When Al3PtRhRu [Amm2, orthorhombic] (under biaxial strain of -3% in the (001) plane) is calculated with HSE06, the average DOS within approximately ±0.2 eV of the Fermi level is 0.153 states/eV per atom, the strain energy E_s is 33.40 meV per atom and the average in-plane normal stress (+ tensile, − compressive) is -13.87 GPa.

We ran HSE06 on CuCo2MnN [P4/mmm, tetragonal] and found that its average DOS within approximately ±0.2 eV of the Fermi level is 0.172 states/eV per atom, its spin polarisation near the Fermi level is -50.34 % and its highest spin magnetic moment among all atomic sites is 3.605 Bohr magnetons.

When Ti2TaNbC4 [P2/m] is calculated with OFR2, the average DOS within approximately ±0.2 eV of the Fermi level is 0.307 states/eV per atom.

We ran r²SCAN on TiCo2Si2 [I4/mmm, tetragonal] and found that its average DOS within approximately ±0.2 eV of the Fermi level is 0.485 states/eV per atom.